Crystal & System & Theory & Remark & Result \\
\hline
melt-quenched amorphous InGaZnO4 (quench rate 270 K/ps) & Ga atom (bonded to 4 O; 3.62 Å from the defect) at an O vacancy holding two H (charge 0; as two H on metals; the missing O was bonded to 2 In and 1 Ga; nearest metals Ga at 1.8 Å, In at 2.3 Å, Zn at 2.8 Å, In at 2.9 Å and Zn at 3.5 Å) & r2SCAN meta-GGA & not checked against measurements; a learned potential made the glass; includes a lasting rearrangement of the glass; with the core hole its sign may differ & initial-state Ga 1s binding energy relative to the average for gallium in the defect-free film -0.02 eV; Ga 1s BE shift (initial state only, same atom, defective minus pristine) -0.27 eV \\
α-quartz SiO2(0001) with 9.7 geminal silanols per nm², then modified (OH replaced by Cl: 0.7 per nm²) & recoil ejection of Cl from the surface, kick along the outward normal to the Cl atom, which has 1 Cl-Si bond to the surface and is outermost, 1.44 nm² cell at 0 K & PBEsol on r²SCAN geometries & not checked against measurements & unrelaxed removal energy of neutral Cl (all atoms fixed) 5.33 eV \\
beta-SiC & Zr incorporated on the C sublattice, charge +2, Zr relaxed off the site, like an interstitial beside a vacancy, no free-carrier scattering, 1e20 defects/cm³ & r²SCAN + T-matrix and Boltzmann transport & this method missed its lab check on dopants that give free carriers; may not be converged in the phonon mesh & LTC at 300 K with the defect modelled solely by its mass difference ΔM 215 W/m-K \\
glassy AlN & reaction Al-N + H2O → Al-OH + H-N of one molecule with one Al-N bond, at one 2.04 Å bond picked for a low transition state, with the attacked Al bonded to 4 N, and the leaving N to 4 Al at angles of 87°, 114° and 116° to the bond & rev-vdW-DF2 on r²SCAN+rVV10 geometries & the same calculation in r2SCAN+rVV10 missed its lab check on reaction energies; a learned potential made the glass; other bonds change too; the search is unsure in glasses with a metal & energy of reaction from the separated gas molecule and glass, negative when energetically favored -0.76 eV \\
glassy Y2Si2O7 & reaction Y-O + H2O → Y-OH + H-O of one molecule with one Y-O bond, at one 2.26 Å bond picked for a low product, with the attacked Y bonded to 8 O, and the leaving O to 1 Si and 2 Y at angles of 98° and 141° to the bond & PBE0-D3(BJ) on r²SCAN+rVV10 geometries & a learned potential made the glass & calculated Eg(Γ) before the molecule arrives 6.71 eV; calculated Γ-point electronic gap of the cell in the initial state (molecule in place, not yet reacted) 6.77 eV \\
amorphous HfO2 with 6.7 OH/nm² & reaction HfCl4 → HfCl3* + Cl* at a full inhibitor layer of (dimethylamino)trimethylsilane (bound by SiMe3(NMe2) + H* → SiC3H9* + C2H7N; 2.5 per nm²), 1.19 nm² cell & r²SCAN+rVV10 & not checked against measurements; one patch of a glass that a learned potential made & E(adsorbed products) − E(separated reactants) -1.49 eV \\
structurally distorted (100)-oriented cubic TaN with a bare surface & C atom (bonded to 3 H and Si; one of 3 alike) of intact adsorbed SiMe3(NMe2), coverage 0.65 per nm² & r²SCAN on r²SCAN+rVV10 geometries & the thin slab distorts; the surface is metastable, as it has a lower form; at best metastable, as a reacted form is lower; the hole is probably overscreened in this small cell & Bader charge of C with the core hole (hole charge included) -1.45 e; adsorbate's uptake of Bader electrons in response to core ionisation (overstates the charge transfer) 0.50 \\
Mo3Si-on-Mo3Si(110) thermal ALD (Si-terminated starting surface, MoO2Cl2 pulse, then SiCl4 pulse, then H2 pulse) & doses: 10 Pa for 2 s then 100 Pa for 10 s then 100 Pa for 10 s, with 5 s purges & a mean-field microkinetic model on RPBE//rev-vdW-DF2 (worse than guessing on published processes) & this model missed its lab check; saturation is unsure, as dense layers rebuild the surface; self-limited growth, off the film's composition, with solid SiO2 favoured; not yet steady & net Mo GPC at 400 °C 0.25 atoms/nm²; net Si GPC at 400 °C 0.00 atoms/nm² \\
gas-phase ion-pair formation e⁻ + InMe2Cl → InMe2⁺ + Cl⁻ + e⁻ & - & B2GP-PLYP-D3(BJ)//ωB97X-D3(BJ) & not checked against measurements & thermochemical onset at 0 K 6.57 eV \\
the gas-phase dissociative electron attachment e⁻ + BH3(NMe3) → BH2(NMe3) + H⁻ & - & r²SCAN-D4//ωB97X-D3(BJ) & not checked against measurements & thermochemical onset at 0 K 3.43 eV \\
amorphous mixed oxide of indium, gallium and zinc in the atomic proportions 4:2:3 & Zn atom (bonded to 4 O at 1.95 to 2.01 Å), defect-free, quenched sample 1 & r²SCAN with semicore states & such values missed their lab check; a learned potential made the glass & ⁶⁷Zn quadrupolar coupling constant C_Q 9.6 MHz \\
O-deficient site (V_O) with 2 H added, close to the a-Al2O3/a-SiO2 interface & 1.2 Å into the amorphous Al2O3 from interface 1 & TASK & one site in one model; a metastable level in HSE06; the passivant doesn't stay bonded at the defect; includes a wider rearrangement of the stack; an unsure charge correction; the same calculation in HSE06 missed its lab check & Et − Ev (+4/+3), a-Al2O3 3.00 eV; Et − Ev (+3/+2), a-Al2O3 1.28 eV \\
GaP & P vacancy, charge 0, spin 1/2, about Cs symmetry, nucleus: P with 4 Ga at 2.35 to 2.37 Å, 2.36 Å from the atom with the most spin, mean of 2 alike & PBEsol on HSE06 geometries & this charge is never the stable one; the isotropic part lacks core polarization; in a test radical the isotropic part was over 25% off the all-electron value & A_iso(³¹P) 49.3 MHz; ³¹P dipolar HFC A_dip (A∥ = A_iso + 2A_dip) 10.8 MHz \\
Ir(111) under a methylated silica monolayer that faces it with 4 metal-bound oxygens per Si8O12 cell & a model of a low-k dielectric & r2SCAN meta-GGA & not checked against measurements; an idealized interface & energy gained as the hydroxylated monolayer bonds to the metal and releases H2 (positive if favorable) -0.424 J/m² \\
acetylacetone (enol) adsorbed on bare Ge(100), with buckled dimers (p(2×2)) & coverage 0.78 per nm², intact & ωB97M-V//r²SCAN+rVV10 & the same calculation in r2SCAN+rVV10 missed its lab check & adsorption energy, defined as E(adsorbate/surface) − E(surface) − E(free adsorbate) -1.51 eV \\
gas-phase HCl activation by Ir(CH2CHCH2)(CO)3 through oxidative addition to yield IrH(CH2CHCH2)Cl(CO)3 & - & transition-state theory with Eckart tunneling on ωB97M-V//ωB97X-D3(BJ) & this method missed its lab check on rates; may be far slower at low pressure & decadic logarithm of the fraction of reactive collisions in the infinite-pressure limit at 100 °C -17.5; decadic logarithm of the fraction of reactive collisions in the infinite-pressure limit at 200 °C -14.6; decadic logarithm of the fraction of reactive collisions in the infinite-pressure limit at 300 °C -12.6; decadic logarithm of the fraction of reactive collisions in the infinite-pressure limit at 400 °C -11.2 \\
the reaction Al(CH3CH(CH2)CH3)F2* → AlF2* + CH3CH(CH2)CH3* on Al/Ni-terminated NiAl(110) & - & rev-vdW-DF2 & this method missed its lab check & forward activation barrier from the adsorbed reactant 0.87 eV; ETS relative to the gas-phase reactant -1.04 eV \\
bare (100) face of TiN & reaction AlMe3 → C3H8Al* + H* (by C-H scission, on the surface's metal atoms; AlMe3 = trimethylaluminium), 1.16 nm² cell, gas at 10 Pa & transition-state theory on rev-vdW-DF2//r²SCAN+rVV10 & this method missed its lab check on sticking probabilities & Arrhenius activation energy Ea with the adsorbed state as initial state, T = 250 °C 1.75 eV; base-10 logarithm of the unimolecular rate constant from the adsorbed state in s⁻¹ at 250 °C -4.1; log10 of the back-reaction rate constant in s⁻¹ at 250 °C 7.5; log10 of the reaction probability per surface collision at 250 °C -7.1 \\
the aqueous conversion of [Ti(C4H5NO4)(OH)2(H2O)] (octahedral, singlet, ligand bound by 1 amine N and 2 carboxyl O) to [TiO(C4H5NO4)(H2O)3] (pentagonal bipyramidal, singlet, ligand bound by 1 amine N and 2 carboxyl O) & balanced by liquid water; ligand, in any protonation state: iminodiacetate & ωB97M-V/SMD//B3LYP-D4 with 12 explicit outer waters and a learned potential's vibrations & not checked against measurements; unsure by about 10 kJ/mol & standard-state Gibbs free energy change (25 °C) 7.0 kJ/mol \\
amorphous mixed oxide of indium, gallium and zinc in the atomic proportions 1:4:1 & O atom (bonded to 3 Ga and 1 Zn; to 1 In and 2 Ga without the defect; 3.34 Å from the defect) at an O vacancy holding one H (charge -1; as H on metal; the missing O was bonded to 3 Ga; nearest metals Ga at 1.8 Å, Ga at 2.0 Å, Ga at 2.3 Å, In at 2.8 Å and Ga at 2.9 Å) & LAK on r²SCAN geometries & such values missed their lab check; a learned potential made the glass; metals trap two of the electrons, and in HSE06 such forms are almost never as stable as charge +1; includes a lasting rearrangement of the glass & ¹⁷O QCC (C_Q) -3.36 MHz \\
*CCCHO → *CCCO + *H over Cu(111) & - & harmonic transition-state theory on rev-vdW-DF2 & this method missed its lab check on barriers & log₁₀ of the forward rate constant kf (s⁻¹) at 200 °C 2.8; log₁₀ of the forward rate constant kf (s⁻¹) at 300 °C 4.6; log₁₀ of the forward rate constant kf (s⁻¹) at 400 °C 5.9; log₁₀(k_−1/s⁻¹), reverse step, per site with θ = 1 for each reacting adsorbate, T = 300 °C 5.8 \\
beta-Si3N4 & interstitial Ta, charge 0, spin 1/2, about S6 symmetry, nucleus: Si with 4 N at 1.73 to 1.74 Å, 5.36 Å from the atom with the most spin, mean of 6 alike & PBEsol on HSE06 geometries & - & Voronoi spin population of the atom 0.000 electrons \\
(2×2)-O/Ru(0001) (0.25 ML, hcp hollow) & surface Ru atom (bonded to 9 Ru, and to N of the adsorbate; 1.2 Å below the adsorbate-free surface's top heavy atom) beside intact adsorbed N2, coverage 0.99 per nm² & PBEsol ΔSCF on r²SCAN+rVV10 geometries & - & Fermi-referenced Ru 3d5/2 XPS binding energy calibrated to a single measured peak 279.79 eV; Ru 3d5/2 core-level shift with respect to the substrate line -0.20 eV \\
gas-phase reaction TaCl4(NiPr2) → TaCl4(NHiPr) + propene & - & CCSD(T)//PBE0-D3(BJ) & not checked against measurements & enthalpy of activation, ΔH‡, at T = 298 K for one step 197.8 kJ/mol \\